{"compound": "Ag3 Ni3 Sn2", "space_group": "Pmm2", "method": "MACE-MPA-0 (machine-learned potential)", "shear modulus (Hill average) [GPa]": 26.26, "Young's modulus (Hill average) [GPa]": 72.23}
{"compound": "O8 P2 W1", "space_group": "Pnnm", "method": "PET-OMat-S (machine-learned potential)", "shear modulus (Hill average) [GPa]": 42.12, "Young's modulus (Hill average) [GPa]": 111.0, "Poisson's ratio (Hill average)": 0.317, "longitudinal speed of sound in a polycrystal [km/s]": 6.270, "transverse speed of sound in a polycrystal [km/s]": 3.245, "elastic Debye temperature [K]": 447.6}
{"compound": "Al2 Fe1 La3 O9", "space_group": "P4/mmm", "method": "PET-OMat-S (machine-learned potential)", "shear modulus (Hill average) [GPa]": 114.6, "Young's modulus (Hill average) [GPa]": 276.6, "elastic constant C11 [GPa]": 287.1, "elastic constant C12 [GPa]": 93.52, "elastic constant C13 [GPa]": 89.08, "elastic constant C33 [GPa]": 296.0}
{"compound": "WMoAl10", "space_group": "P312", "method": "PET-OMAD-S (machine-learned potential)", "shear modulus (Hill average) [GPa]": 96.27, "Young's modulus (Hill average) [GPa]": 232.8, "elastic constant C11 [GPa]": 245.4, "elastic constant C12 [GPa]": 64.47, "elastic constant C13 [GPa]": 75.48, "elastic constant C33 [GPa]": 281.6}
{"compound": "Ba1 O2 Sn1", "space_group": "P4mm", "method": "DFT (r2SCAN)", "shear modulus (Hill average) [GPa]": 23.39, "Young's modulus (Hill average) [GPa]": 60.47, "elastic constant C11 [GPa]": 96.28, "elastic constant C12 [GPa]": 87.43, "elastic constant C13 [GPa]": 44.06}
{"compound": "Ga1 N3 Sc2", "space_group": "P3̄m1", "method": "SevenNet-0 (machine-learned potential)", "shear modulus (Hill average) [GPa]": 88.75, "Young's modulus (Hill average) [GPa]": 232.7, "elastic constant C11 [GPa]": 339.7, "elastic constant C12 [GPa]": 157.5, "elastic constant C13 [GPa]": 124.3, "elastic constant C33 [GPa]": 355.6}
{"compound": "Co1 Rh1 Ru1", "space_group": "I4mm", "method": "PET-OMat-S (machine-learned potential)", "shear modulus (Hill average) [GPa]": 144.1, "Young's modulus (Hill average) [GPa]": 353.8, "elastic constant C11 [GPa]": 427.4, "elastic constant C12 [GPa]": 54.30, "elastic constant C13 [GPa]": 158.2, "elastic constant C33 [GPa]": 349.6}
{"compound": "TaMo7", "space_group": "P2/m", "method": "PET-OMat-S (machine-learned potential)", "shear modulus (Hill average) [GPa]": 104.1, "Young's modulus (Hill average) [GPa]": 273.1}